Simulation summary

## Br-Ge(100) surface (2×1, 1 Br on each dimer atom), etch step H(g) → H (on the site's neighbour Ge), with the surface's Ge-Ge parted (the first reaction of H• near the Ge-Ge back bond of (*Ge)2(*GeBr)GeBr), simulation cell of 1.28 nm²
transition-state theory on HSE06-D3(BJ)//r²SCAN+rVV10 with a ωB97M-V cluster correction results
remark: r2SCAN+rVV10 missed its lab check on barriers; a lower path may exist; another bond may react more easily; semilocal DFT tends to lower or remove radicals' barriers; the saddle may be that of another motion
log10 of the rate of crossing the barrier in s⁻¹ (from the gas at 1 Torr, per free site, 25 °C): 4.2
log10 of the rate of crossing the barrier in s⁻¹ (from the gas at 1 Torr, per free site, 250 °C): 4.7
log10 of the rate of crossing the barrier in s⁻¹ (from the gas at 1 Torr, per free site, 600 °C): 5.0